Simulation summary

one adsorbed Mo atom on an Os(0001) substrate / r2SCAN+rVV10 / closest Os separation at the diffusion saddle point (lowest-barrier hop): 2.33 Å / transition-state height above the clean surface's topmost atom, for the lowest-barrier hop: 1.82 Å / Bader charge in the transition state (TS) of the easiest hop: 0.55 e / adatom local spin magnetic moment, magnitude, by Hirshfeld analysis at the saddle of the minimum-barrier hop: 0.00 μB